Relaxed structures from a DFT study of interstitial Co at the 90° Shockley partial in Si (Fd-3m)

They can include metastable forms and reference structures, such as a clean host or a free molecule. Learned potentials proposed many of the starting structures, and made any amorphous part.

The defect in the dipole's cell (CoSi576, charge +1), relaxed in r2SCAN:
577
Lattice="18.8433 -18.9121 -0.0004 21.0148 18.9121 -0.0003 0 0 15.3992" pbc="T T T"
Si 16.454 -12.986 0.048
Si 23.081 -12.992 0.044
Si 18.67 -12.201 0.04
Si 25.255 -12.158 0.036
Si 11.929 -9.846 0.034
Si 14.169 -9.046 0
Si 9.707 -5.787 0.047
Si 26.256 9.06 0.001
Si 28.495 9.86 0.035
Si 15.163 12.186 0.02
Si 21.755 12.212 0.037
Si 17.342 13.006 0.037
Si 23.97 13 0.047
Si 21.005 -16.152 0.101
Si 16.554 -15.347 0.091
Si 7.476 -6.654 0.053
Si 9.696 -3.372 0.068
Si 31.777 -2.871 0.107
Si 5.065 -2.748 0.107
Si 35.355 2.763 0.106
Si 8.647 2.897 0.128
Si 30.722 3.39 0.08
Si 4.34 3.567 0.102
Si 30.714 5.803 0.054
Si 32.947 6.668 0.053
Si 17.241 15.359 0.093
Si 23.866 15.36 0.089
Si 19.418 16.165 0.097
Si 37.939 -0.391 0.186
Si 2.475 0.402 0.189
Si 35.68 0.407 0.246
Si 4.734 -0.393 0.259
Si 9.091 0.619 0.532
Si 31.327 -0.601 0.568
Si 29.056 -0.612 1.45
Si 11.36 0.627 1.421
Si 15.745 -0.397 1.689
Si 24.664 0.408 1.71
Si 26.371 -5.923 1.842
Si 26.433 -3.585 1.808
Si 13.15 -3.474 1.823
Si 19.904 -3.541 1.827
Si 28.646 -2.897 1.795
Si 15.45 -2.743 1.817
Si 22.141 -2.736 1.819
Si 22.408 -0.385 1.761
Si 18.008 0.391 1.752
Si 18.288 2.74 1.812
Si 24.971 2.754 1.824
Si 11.776 2.909 1.78
Si 20.522 3.547 1.825
Si 27.27 3.491 1.835
Si 13.99 3.595 1.798
Si 14.053 5.934 1.838
Si 15.294 -9.836 1.929
Si 21.947 -9.843 1.917
Si 28.521 -9.797 1.862
Si 17.526 -9.053 1.917
Si 24.143 -9.037 1.906
Si 30.739 -6.785 1.857
Si 17.56 -6.69 1.875
Si 24.166 -6.693 1.865
Si 13.085 -5.853 1.879
Si 19.793 -5.9 1.866
Si 20.633 5.907 1.864
Si 27.337 5.87 1.885
Si 16.258 6.704 1.857
Si 22.865 6.701 1.875
Si 9.686 6.799 1.857
Si 16.281 9.05 1.895
Si 22.9 9.065 1.916
Si 11.904 9.811 1.862
Si 18.478 9.854 1.912
Si 25.131 9.85 1.93
Si 17.693 -16.14 2.023
Si 19.892 -15.349 2.018
Si 13.09 -13.012 1.982
Si 19.785 -12.992 1.971
Si 15.317 -12.207 1.968
Si 21.983 -12.198 1.963
Si 10.814 -9.022 1.96
Si 10.828 -6.618 1.961
Si 32.917 -5.974 1.957
Si 6.319 -5.885 1.982
Si 32.857 -3.641 2.02
Si 6.243 -3.513 2.019
Si 34.989 -2.754 2.028
Si 8.466 -2.649 2.028
Si 31.958 2.662 2.037
Si 5.438 2.768 2.037
Si 34.179 3.528 2.019
Si 7.567 3.66 2.04
Si 7.507 5.992 1.967
Si 29.594 6.636 1.966
Si 29.609 9.039 1.962
Si 18.442 12.209 1.955
Si 25.107 12.221 1.966
Si 20.641 13.004 1.966
Si 20.535 15.361 2.012
Si 22.733 16.153 2.023
Si 1.408 -0.399 2.109
Si 39.014 0.412 2.104
Si 34.622 -0.407 2.2
Si 5.806 0.421 2.206
Si 8.085 -0.312 2.39
Si 32.344 0.328 2.416
Si 12.373 -0.306 3.416
Si 28.052 0.317 3.444
Si 25.757 -0.394 3.602
Si 14.667 0.404 3.588
Si 29.656 -3.741 3.745
Si 16.554 -3.539 3.749
Si 23.21 -3.528 3.749
Si 18.816 -2.752 3.747
Si 25.434 -2.738 3.728
Si 12.025 -2.647 3.739
Si 19.083 -0.4 3.686
Si 21.337 0.409 3.691
Si 14.997 2.748 3.715
Si 28.399 2.661 3.749
Si 21.609 2.76 3.748
Si 17.22 3.536 3.737
Si 10.773 3.756 3.731
Si 18.639 -9.839 3.847
Si 25.227 -9.823 3.836
Si 14.169 -9.046 3.85
Si 20.854 -9.047 3.837
Si 27.424 -9.047 3.789
Si 14.199 -6.665 3.808
Si 20.887 -6.688 3.796
Si 27.428 -6.727 3.771
Si 29.647 -6.047 3.77
Si 16.453 -5.901 3.794
Si 23.102 -5.885 3.786
Si 23.87 3.551 3.753
Si 17.325 5.893 3.777
Si 23.971 5.914 3.797
Si 10.779 6.061 3.771
Si 12.998 6.739 3.768
Si 19.54 6.696 3.791
Si 26.224 6.683 3.812
Si 13.002 9.059 3.788
Si 19.574 9.055 3.83
Si 15.2 9.831 3.826
Si 21.788 9.851 3.844
Si 16.557 -15.346 3.941
Si 16.455 -12.985 3.898
Si 23.082 -12.991 3.894
Si 18.671 -12.2 3.89
Si 25.256 -12.158 3.885
Si 11.93 -9.844 3.883
Si 7.475 -6.652 3.903
Si 9.706 -5.786 3.897
Si 9.695 -3.371 3.918
Si 30.728 3.386 3.924
Si 30.718 5.802 3.901
Si 32.949 6.67 3.901
Si 26.255 9.062 3.851
Si 28.494 9.862 3.885
Si 15.174 12.165 3.87
Si 21.756 12.212 3.885
Si 17.346 13.002 3.886
Si 23.971 12.999 3.897
Si 17.248 15.356 3.938
Si 23.87 15.359 3.941
Si 19.425 16.164 3.944
Si 21.007 -16.151 3.951
Si 31.783 -2.874 3.96
Si 5.068 -2.748 3.958
Si 37.949 -0.391 4.036
Si 2.486 0.404 4.037
Si 35.359 2.762 3.954
Si 8.646 2.896 3.978
Si 4.341 3.568 3.951
Si 4.741 -0.392 4.107
Si 35.692 0.406 4.1
Si 31.345 -0.601 4.406
Si 9.088 0.617 4.382
Si 29.077 -0.613 5.296
Si 11.358 0.626 5.271
Si 15.743 -0.396 5.538
Si 22.422 -0.385 5.607
Si 18.004 0.394 5.601
Si 24.687 0.407 5.552
Si 11.775 2.907 5.63
Si 13.989 3.593 5.648
Si 28.52 -9.798 5.712
Si 30.739 -6.786 5.706
Si 17.561 -6.689 5.724
Si 24.168 -6.691 5.716
Si 13.085 -5.853 5.728
Si 19.795 -5.899 5.716
Si 26.375 -5.921 5.692
Si 26.45 -3.583 5.661
Si 13.149 -3.473 5.672
Si 19.905 -3.54 5.676
Si 28.669 -2.897 5.656
Si 15.449 -2.742 5.667
Si 22.141 -2.734 5.668
Si 18.286 2.744 5.661
Si 24.975 2.754 5.672
Si 20.521 3.55 5.675
Si 27.274 3.49 5.678
Si 14.053 5.931 5.688
Si 20.631 5.91 5.714
Si 27.338 5.87 5.732
Si 16.26 6.694 5.707
Si 22.864 6.702 5.725
Si 9.686 6.798 5.707
Si 16.286 9.036 5.742
Si 11.904 9.81 5.711
Si 13.092 -13.009 5.83
Si 19.785 -12.991 5.821
Si 15.319 -12.205 5.817
Si 21.984 -12.197 5.813
Si 15.295 -9.834 5.779
Si 21.948 -9.842 5.767
Si 17.527 -9.053 5.767
Si 10.814 -9.022 5.809
Si 24.145 -9.036 5.756
Si 10.827 -6.618 5.811
Si 32.92 -5.984 5.796
Si 6.319 -5.885 5.833
Si 7.507 5.991 5.817
Si 29.595 6.636 5.811
Si 29.61 9.039 5.81
Si 22.899 9.065 5.766
Si 18.482 9.846 5.759
Si 25.13 9.85 5.78
Si 18.448 12.2 5.799
Si 25.107 12.221 5.818
Si 20.643 13.002 5.815
Si 17.695 -16.14 5.873
Si 19.894 -15.348 5.868
Si 32.875 -3.654 5.857
Si 6.244 -3.513 5.871
Si 35 -2.755 5.87
Si 8.466 -2.649 5.879
Si 39.031 0.412 5.949
Si 31.964 2.663 5.883
Si 5.437 2.768 5.887
Si 34.183 3.532 5.866
Si 7.567 3.659 5.89
Si 20.534 15.36 5.863
Si 22.734 16.153 5.873
Si 1.419 -0.399 5.955
Si 34.636 -0.411 6.05
Si 5.804 0.421 6.059
Si 8.084 -0.312 6.242
Si 32.365 0.331 6.26
Si 12.373 -0.306 7.266
Si 28.068 0.324 7.291
Si 14.667 0.404 7.438
Si 19.083 -0.399 7.531
Si 25.769 -0.394 7.453
Si 21.339 0.409 7.533
Si 27.425 -9.046 7.639
Si 20.888 -6.687 7.645
Si 27.43 -6.725 7.621
Si 29.65 -6.04 7.619
Si 16.453 -5.902 7.644
Si 23.104 -5.883 7.635
Si 29.689 -3.732 7.615
Si 16.553 -3.538 7.598
Si 23.211 -3.526 7.595
Si 18.814 -2.751 7.595
Si 25.435 -2.737 7.574
Si 12.025 -2.647 7.589
Si 14.997 2.747 7.565
Si 28.398 2.667 7.596
Si 21.61 2.761 7.596
Si 17.22 3.536 7.589
Si 23.871 3.55 7.601
Si 10.772 3.755 7.581
Si 17.325 5.893 7.631
Si 23.972 5.913 7.646
Si 10.777 6.059 7.62
Si 12.998 6.735 7.617
Si 19.539 6.697 7.643
Si 13 9.055 7.636
Si 16.457 -12.983 7.747
Si 23.082 -12.991 7.744
Si 18.673 -12.198 7.74
Si 25.256 -12.158 7.735
Si 11.93 -9.845 7.733
Si 18.64 -9.837 7.697
Si 25.227 -9.823 7.686
Si 14.169 -9.046 7.699
Si 20.856 -9.046 7.687
Si 14.198 -6.666 7.658
Si 9.706 -5.786 7.747
Si 30.718 5.806 7.748
Si 26.225 6.679 7.661
Si 32.949 6.669 7.749
Si 19.573 9.057 7.683
Si 26.256 9.06 7.701
Si 15.204 9.812 7.673
Si 21.787 9.851 7.696
Si 28.494 9.86 7.734
Si 15.188 12.143 7.697
Si 21.755 12.212 7.737
Si 17.356 12.989 7.73
Si 23.97 12.999 7.748
Si 21.005 -16.151 7.802
Si 16.56 -15.341 7.79
Si 7.475 -6.653 7.753
Si 9.695 -3.371 7.768
Si 31.836 -2.882 7.797
Si 5.066 -2.748 7.809
Si 35.365 2.765 7.798
Si 8.646 2.895 7.828
Si 30.724 3.392 7.762
Si 4.341 3.567 7.802
Si 17.242 15.337 7.778
Si 23.868 15.36 7.792
Si 19.42 16.162 7.794
Si 37.964 -0.391 7.877
Si 2.479 0.403 7.893
Si 35.718 0.415 7.932
Si 4.736 -0.393 7.961
Si 31.348 -0.62 8.223
Si 9.088 0.617 8.233
Si 11.358 0.626 9.122
Si 29.084 -0.593 9.158
Si 15.744 -0.397 9.387
Si 18.006 0.393 9.45
Si 24.678 0.407 9.395
Si 26.377 -5.917 9.541
Si 26.448 -3.577 9.505
Si 13.149 -3.473 9.522
Si 19.903 -3.54 9.524
Si 28.665 -2.883 9.5
Si 15.45 -2.742 9.516
Si 22.139 -2.735 9.515
Si 22.416 -0.385 9.452
Si 18.287 2.743 9.511
Si 24.975 2.752 9.52
Si 11.775 2.908 9.481
Si 20.522 3.549 9.524
Si 27.275 3.487 9.53
Si 13.99 3.593 9.498
Si 14.053 5.932 9.539
Si 15.291 -9.839 9.628
Si 21.949 -9.842 9.617
Si 28.512 -9.807 9.563
Si 17.524 -9.056 9.616
Si 24.146 -9.034 9.605
Si 30.706 -6.811 9.559
Si 17.559 -6.691 9.574
Si 24.17 -6.689 9.565
Si 13.085 -5.854 9.578
Si 19.792 -5.901 9.564
Co 32.83 -1.692 9.635
Si 20.632 5.909 9.564
Si 27.339 5.867 9.582
Si 16.26 6.698 9.561
Si 22.864 6.701 9.575
Si 9.683 6.791 9.558
Si 16.284 9.042 9.602
Si 22.899 9.065 9.616
Si 11.897 9.788 9.564
Si 25.13 9.849 9.63
Si 18.48 9.85 9.614
Si 17.692 -16.14 9.724
Si 19.892 -15.349 9.719
Si 13.084 -13.021 9.679
Si 19.785 -12.991 9.671
Si 15.314 -12.212 9.666
Si 21.984 -12.197 9.663
Si 10.814 -9.023 9.659
Si 10.827 -6.619 9.66
Si 32.922 -6.122 9.655
Si 6.319 -5.886 9.683
Si 32.874 -3.839 9.736
Si 6.244 -3.513 9.721
Si 35.008 -2.77 9.701
Si 8.466 -2.649 9.729
Si 31.945 2.663 9.727
Si 5.436 2.766 9.738
Si 34.181 3.513 9.713
Si 7.566 3.657 9.74
Si 7.503 5.988 9.667
Si 29.596 6.633 9.663
Si 29.61 9.037 9.66
Si 18.444 12.205 9.659
Si 25.107 12.22 9.667
Si 20.641 13.003 9.668
Si 20.527 15.36 9.714
Si 22.728 16.153 9.725
Si 1.407 -0.399 9.812
Si 34.654 -0.433 9.849
Si 39.012 0.411 9.808
Si 5.803 0.42 9.91
Si 8.084 -0.313 10.092
Si 32.171 0.352 10.253
Si 12.374 -0.306 11.116
Si 28.036 0.32 11.147
Si 25.745 -0.395 11.299
Si 14.668 0.404 11.288
Si 29.701 -3.705 11.438
Si 16.554 -3.539 11.447
Si 23.206 -3.529 11.443
Si 18.815 -2.752 11.445
Si 25.429 -2.74 11.421
Si 12.025 -2.647 11.439
Si 19.084 -0.4 11.381
Si 21.339 0.408 11.383
Si 14.998 2.747 11.415
Si 21.61 2.76 11.446
Si 17.22 3.536 11.439
Si 10.772 3.755 11.432
Si 18.637 -9.84 11.546
Si 25.23 -9.818 11.536
Si 14.169 -9.047 11.549
Si 20.853 -9.048 11.536
Si 27.429 -9.038 11.489
Si 14.198 -6.666 11.507
Si 20.886 -6.689 11.494
Si 27.437 -6.714 11.471
Si 29.657 -6.018 11.476
Si 16.453 -5.902 11.493
Si 23.1 -5.886 11.484
Si 28.395 2.661 11.451
Si 23.871 3.549 11.45
Si 17.325 5.893 11.482
Si 23.972 5.913 11.495
Si 10.777 6.059 11.472
Si 12.997 6.733 11.47
Si 19.54 6.696 11.493
Si 26.225 6.68 11.511
Si 13 9.053 11.493
Si 19.573 9.056 11.535
Si 15.202 9.814 11.539
Si 21.787 9.851 11.546
Si 16.552 -15.347 11.641
Si 16.452 -12.987 11.598
Si 23.083 -12.989 11.594
Si 18.669 -12.201 11.589
Si 25.258 -12.154 11.585
Si 11.93 -9.847 11.582
Si 7.476 -6.654 11.602
Si 9.706 -5.787 11.597
Si 9.696 -3.371 11.618
Si 31.808 -2.749 11.617
Si 30.724 3.386 11.626
Si 30.717 5.801 11.6
Si 32.948 6.666 11.6
Si 26.256 9.06 11.551
Si 28.495 9.86 11.584
Si 15.182 12.144 11.61
Si 21.754 12.212 11.588
Si 17.347 12.999 11.591
Si 23.97 12.999 11.598
Si 17.217 15.349 11.641
Si 23.867 15.359 11.641
Si 19.402 16.162 11.64
Si 21.006 -16.15 11.652
Si 5.066 -2.748 11.659
Si 37.922 -0.394 11.729
Si 2.479 0.404 11.743
Si 35.353 2.761 11.654
Si 8.646 2.894 11.678
Si 4.341 3.569 11.652
Si 4.736 -0.393 11.811
Si 35.65 0.403 11.787
Si 9.089 0.617 12.083
Si 31.203 -0.534 12.202
Si 11.359 0.625 12.972
Si 28.971 -0.609 13.051
Si 15.745 -0.397 13.237
Si 24.672 0.407 13.249
Si 28.645 -2.907 13.341
Si 22.412 -0.385 13.304
Si 18.008 0.393 13.3
Si 11.775 2.907 13.331
Si 13.99 3.592 13.349
Si 28.521 -9.795 13.412
Si 30.739 -6.78 13.407
Si 17.56 -6.69 13.424
Si 24.162 -6.696 13.414
Si 13.086 -5.854 13.428
Si 19.793 -5.9 13.414
Si 26.367 -5.928 13.392
Si 26.432 -3.593 13.353
Si 13.15 -3.474 13.372
Si 19.903 -3.54 13.374
Si 15.451 -2.742 13.366
Si 22.139 -2.735 13.364
Si 18.287 2.742 13.361
Si 24.972 2.753 13.372
Si 20.523 3.548 13.374
Si 27.27 3.489 13.38
Si 14.053 5.93 13.391
Si 20.633 5.908 13.414
Si 27.337 5.868 13.433
Si 16.26 6.695 13.414
Si 22.865 6.701 13.424
Si 9.686 6.801 13.407
Si 11.905 9.815 13.412
Si 13.09 -13.009 13.532
Si 19.782 -12.994 13.52
Si 15.317 -12.205 13.517
Si 21.981 -12.2 13.512
Si 15.294 -9.835 13.479
Si 21.945 -9.845 13.466
Si 17.526 -9.053 13.466
Si 10.815 -9.024 13.509
Si 24.141 -9.04 13.455
Si 10.828 -6.62 13.51
Si 6.319 -5.886 13.532
Si 32.907 -5.945 13.502
Si 32.84 -3.602 13.54
Si 7.507 5.993 13.517
Si 29.595 6.633 13.513
Si 16.285 9.037 13.46
Si 29.61 9.037 13.51
Si 22.9 9.065 13.466
Si 18.48 9.849 13.465
Si 25.131 9.849 13.48
Si 18.442 12.204 13.51
Si 25.107 12.22 13.517
Si 20.639 13.004 13.517
Si 17.689 -16.142 13.572
Si 19.889 -15.351 13.568
Si 6.244 -3.514 13.57
Si 34.982 -2.752 13.581
Si 8.466 -2.649 13.579
Si 39.002 0.408 13.649
Si 31.956 2.675 13.594
Si 5.438 2.768 13.587
Si 34.179 3.532 13.569
Si 7.568 3.661 13.59
Si 20.522 15.361 13.559
Si 22.725 16.153 13.57
Si 1.401 -0.4 13.656
Si 34.603 -0.409 13.747
Si 5.804 0.421 13.759
Si 8.084 -0.312 13.942
Si 32.333 0.349 14
Si 12.375 -0.307 14.966
Si 28.001 0.329 15.023
Si 14.669 0.403 15.138
Si 19.083 -0.401 15.232
Si 25.725 -0.394 15.163
Si 21.337 0.408 15.236
Si 27.423 -9.047 15.339
Si 20.885 -6.689 15.344
Si 27.427 -6.727 15.321
Si 29.646 -6.046 15.322
Si 16.453 -5.902 15.344
Si 23.099 -5.887 15.334
Si 29.651 -3.741 15.293
Si 16.554 -3.539 15.298
Si 23.205 -3.53 15.295
Si 18.816 -2.752 15.296
Si 25.426 -2.741 15.272
Si 12.026 -2.648 15.289
Si 14.998 2.746 15.266
Si 28.39 2.667 15.303
Si 21.61 2.759 15.296
Si 17.221 3.534 15.29
Si 23.87 3.55 15.302
Si 10.773 3.758 15.281
Si 17.327 5.89 15.333
Si 23.972 5.913 15.346
Si 10.779 6.063 15.32
Si 12.999 6.741 15.317
Si 19.54 6.696 15.343
Si 13.002 9.063 15.338
Si 18.638 -9.84 15.396
Si 25.226 -9.824 15.385
Si 20.853 -9.048 15.386
Si 14.199 -6.666 15.358
Si 26.225 6.68 15.361
Si 19.574 9.056 15.384
Si 15.196 9.847 15.376
Si 21.787 9.851 15.395
